First-principles data

[r²SCAN] tetragonal Al₇Ti in P4/mmm: resistivity ρ at 300 K = 17.0 μΩ cm
[perturbation theory (r²SCAN)] HgZn2Sb3 in P21/c, temperature: 600, bands: hse06, carriers: holes, doping: 19: clamped-ion permittivity ε_∞ used for AMSET transport calculations = 25.3